Computed values

r²SCAN+rVV10 predicts that R3m NiS(11-20) on I-42d CuGaTe2(110) has a shortest distance across of 2.32 Å and an interface dipole of 0.64 eV. r²SCAN+rVV10 with HSE06 band edges gives AlGa<sub>3</sub>N<sub>4</sub>(010) [wurtzite (11-20)] with a Ba<sub>3</sub>P<sub>2</sub>O<sub>8</sub>(01-15) overlayer a valence offset (film less substrate) of -2.06 eV and a conduction offset (film less substrate) of 1.27 eV. r²SCAN+rVV10 with HSE06 band edges predicts that a cubic TaN(100) contact on Ca<sub>2</sub>SnO<sub>4</sub>(111) (remark: this method failed a lab check: a barrier's change between two metals on one substrate) has an electron barrier of 0.37 eV and a hole barrier of 4.11 eV. r²SCAN with HSE06 band edges gives a Nb<sub>2</sub>AlC contact to InGaP<sub>2</sub>(001) (remark: this method failed its lab check) an electron barrier of 0.54 eV and a hole barrier of 1.19 eV. r²SCAN+rVV10 gives the Ta(111)/BaNiF<sub>6</sub>(11-20) interface (remark: this method failed a lab check: work of separation) a work of separation of 4.40 J/m². DFT (r2SCAN) gives a ScRh<sub>3</sub> contact to InP(001) an interface energy of -0.60 J/m². r²SCAN+rVV10 with HSE06 band edges gives ZnSiAs<sub>2</sub>(101) with a ZnGeP<sub>2</sub>(101) overlayer, lattice match 2 (remark: not checked against measurements) a valence offset (film less substrate) of -0.28 eV and a conduction offset (film less substrate) of -0.11 eV. r²SCAN with HSE06 band edges gives largely disordered ScTa/a-Al<sub>2</sub>O<sub>3</sub> (remark: a learned potential made the glass; doubtful) a hole barrier of 4.973 eV.